Compound & System & Method & Remark & Energy of the transition state less that on the clean surface, both relative to the gas [eV] \\
\hline
reaction Rh(C2H4)2(acac)* → Rh(CH3C(O)CHC(CH2)O)(C2H4)2* + H* on Rh(211) precovered with 11.2 B per nm² & 1.78 nm² cell, acac: acetylacetonate & rev-vdW-DF2 & this method missed its lab check on clean surfaces' barriers; it binds differently on the clean surface & 0.35 \\